formula & space group & system & theory & remark & result \\
\hline
Zn$_{3}$SeO$_{4}$F$_{4}$ & P2/m & - & r²SCAN+rVV10 & - & computed E$_{g}$ 1.0 eV \\
Ni$_{3}$Sc$_{5}$ & P6$_{3}$/mcm & - & DFT (PBEsol) & - & mass density 4.80 g cm⁻³; energy relative to competing phases 45 meV per atom; density of states at the Fermi energy 0.95 per eV per atom \\
Al$_{2}$MoTi(100) surface & I4/mmm & - & DFT (r2SCAN) & - & workfunction 4.1 eV \\
Be$_{2}$GeSiAs$_{4}$ & Pc & H interstitial & r²SCAN, against HSE06's band edges & - & position of the defect's donor level below E$_{CBM}$ 0.59 eV; acceptor transition level relative to the valence band maximum 0.48 eV; depth of the deepest CTL from the closest band edge 0.48 eV; H⁺ interstitial formation energy at the valence band edge 1.56 eV \\
WLi$_{3}$Cs$_{2}$As$_{3}$Se & Pc & - & DFT (r2SCAN) & - & ΔH$_{f}$ -0.8 eV per atom \\
NiCaSr & Pnma & - & DFT (r2SCAN) & - & ΔH$_{f}$ 0.1 eV per atom \\
Ta$_{3}$TiLiN$_{5}$(101) surface & C2 & - & DFT (r2SCAN) & - & surface formation energy 2.3 J m-2 \\
Y11Ge10 & I4/mmm & - & DFT (r2SCAN) & - & ΔH$_{f}$ -1.0 eV per atom \\
TaAl$_{3}$N$_{4}$(01$\bar{1}$1) surface & P3m1 & - & DFT (r2SCAN) & - & surface formation energy 2.0 J m-2 \\
ZrHf$_{2}$B$_{6}$ & P6/mmm & dilute Cu solute & DFT (r2SCAN) & - & solution energy of Cu relative to its pure element 0.89 eV; solution enthalpy ΔH$_{sol}$ of Cu at the solid solubility limit 1.15 eV; lattice volume change per dissolved copper atom 9.2 Å3; heat of solution at saturation minus that from the element 0.26 eV \\
Nb$_{3}$Cs$_{2}$Se$_{6}$ & P6$_{3}$/mcm & - & DFT (r2SCAN) & - & shear elastic modulus 26 GPa; Young's modulus 67 GPa \\
LaAlC$_{3}$N$_{6}$(11$\bar{2}$0) surface & R3c & - & DFT (r2SCAN) & - & surface formation energy 0.5 J m-2 \\
HgRuV$_{2}$ & P4/nmm & - & DFT (r2SCAN) & - & bulk modulus K 132 GPa \\
CuNbSi & P4/nmm & species: O2 & DFT (r2SCAN) & - & energy released on O$_{2}$ uptake 8.25 eV per molecule; gravimetric O$_{2}$ uptake in the first step 3.5 % \\
CaBe$_{2}$N$_{2}$H$_{6}$F$_{6}$ & P$\bar{3}$ & - & r²SCAN+rVV10 & - & volume 9 Å^3/atom \\
Sc4ZrNb3Al6 & P6mm & (11-21) surface & DFT (r2SCAN) & - & surface formation energy 1.8 J m-2 \\
Sn$_{4}$AuNi$_{11}$Te$_{8}$ & P6$_{3}$/mmc & - & DFT-LDA & - & volume 18 Å^3/atom \\
Sm$_{3}$SrSi$_{4}$ & Cmcm & - & DFT (r2SCAN) & - & shear elastic modulus 52 GPa; Young's modulus 127 GPa \\
TcPt$_{15}$S$_{16}$ & C2/m & - & DFT (r2SCAN) & - & ΔH$_{f}$ -0.5 eV per atom \\
Sr15SiO16 & R3m & (02-21) surface & DFT (r2SCAN) & - & surface formation energy 0.6 J m-2 \\
Ta$_{8}$Ba$_{7}$O$_{24}$ & I4/mmm & - & DFT (r2SCAN) & - & ΔH$_{f}$ -3.2 eV per atom \\
TaMnGe & P-62m & (21-31) surface & DFT (r2SCAN) & - & surface formation energy 2.1 J m-2 \\
Ag$_{3}$Pt(111) surface & Pm$\bar{3}$m & - & DFT (r2SCAN) & on (111), with the saddle 0.42 eV below the gas & r²SCAN barrier height E$_{b}$ for dissociative chemisorption of gaseous H$_{2}$S 0.00 eV \\
ordered Sc$_{0.5}$Ga$_{0.5}$N & P3m1 & - & DFT (r2SCAN) & - & ΔH$_{f}$ -1.2 eV per atom \\